Computed values

With HSE06 hybrid DFT, we obtain for a substitutional Mn atom in C in Fd-3m (charge +1, spin 1, about C3v symmetry, nucleus: C with 4 C at 1.53 to 1.55 Å, 3.91 Å from the atom with the most spin, mean of 12 alike) a smallest-magnitude principal value of the ¹³C hyperfine tensor of -1.02 MHz, a ¹³C hyperfine tensor eigenvalue with the second-largest absolute value of -1.25 MHz, a largest-magnitude principal value of the ¹³C hyperfine tensor of -1.63 MHz and a core polarisation term of the ¹³C isotropic HFCC of 0.36 MHz.